Co solute at the (20-21)[1-210] symmetrical tilt grain boundary in hcp Ru, solute on the Ru site 1.3 Å away from the interface plane, boundary area of 0.72 nm² per solute atom by DFT (r2SCAN) (remark: this method missed its lab check) -> segregation energy from a substitutional site in bulk Ru (negative if bound) -0.22 eV